Computed values

Within PBEsol, with HSE06's band energies, NaSbTe2 (space group R-3m) (carriers: electrons) is found to have an electrons' density-of-states mass on HSE06's bands of 0.25 mₑ.
Within PBEsol, with HSE06's band energies, AlTlO<sub>2</sub> (space group R32) (carriers: electrons) is found to have an electrons' density-of-states mass on HSE06's bands of 1.74 mₑ and a valley factor of the electrons of 4.9.
Within PBEsol, with HSE06's band energies, TmTlTe<sub>2</sub> (space group R-3m) (carriers: electrons) is found to have an electrons' density-of-states mass on HSE06's bands of 2.57 mₑ.
RhKTe<sub>2</sub> (space group R-3m) (carriers: electrons) was studied in PBEsol, with HSE06's band energies, where its electrons' density-of-states mass on HSE06's bands equals 0.96 mₑ.